Calculated properties

Cu5Pt2Ge (space group No. 55), silver dopant on a platinum site (Ag_Pt), site fraction 1/8 by MS-PBEl (remark: doubtful: it includes the strain energy of another functional's geometry) -> substitution energy 1.23 eV
Sc6Al2O (space group Fm-3m) by HSE -> near-Fermi-level density of states (DOS, window half-width ≈ 0.4 eV) 0.795 states/eV per atom, shear modulus (VRH average) 51.70 GPa, polycrystalline Young's modulus (Hill) 128.7 GPa, elastic tensor component C11 129.0 GPa, elastic tensor component C12 61.39 GPa, elastic tensor component C44 68.71 GPa